Calculated properties

According to HSE06, a neutral magnesium vacancy (V_{Mg}) (site 2 of 2) in monoclinic SnPbMg₂S₄ [P2/m, no. 10] (32 atoms per supercell) has a mean radial shift ⟨Δr⟩ of the defect's first neighbours (negative if inward) of 0.250 Å and a maximum atomic displacement in the host lattice of 0.391 Å.